DFT results

compound, symmetry, case, method, remark, me* [mₑ], lab value
ordered Sn0.25Si0.75C, "P-43m, no. 215", -, GFN1-xTB (tight binding), -, 0.52, -
cubic cesium tin bromide, -, -, PBE, -, 0.14, -
ordered Cd0.5Hg0.25Zn0.25Se, "Cm, no. 8", -, r²SCAN, -, 0.08, -
B3 N2 P1, "Cm, no. 8", -, rev-vdW-DF2, -, 0.41, -
O6 Sc2 Sr1 Zr1, "P4/mmm, no. 123", -, PBEsol, -, 0.77, -
wurtzite gallium nitride, "P6_3mc, no. 186", under biaxial strain of +3% in the (0001) plane, GLLB-SC, -, 0.17, unstrained GaN (P63mc): electron mass = 0.2 m_e
C2 Hf1 Si1, "P6_3mc, no. 186", -, LDA, -, 0.30, -
Cd1 Sc4 Te7, "P-3m1, no. 164", -, rev-vdW-DF2, doubtful: the gap is so narrow that the bands may be inverted, 2.26, -
ZrTiS4, P4/nbm, -, r²SCAN, -, 0.77, -
Al2 Ba1 Hf1 O6, "P4/mmm, no. 123", at a pressure of 5 GPa, revTPSS, -, 0.51, -
germanium dioxide, "Cc, no. 9", +1.5% biaxial (001) strain at constant perpendicular cell length, PBE, -, 0.51, -
Al4 Ga1 O12 Y3, "R3, no. 146", -, PBEsol, -, 0.50, -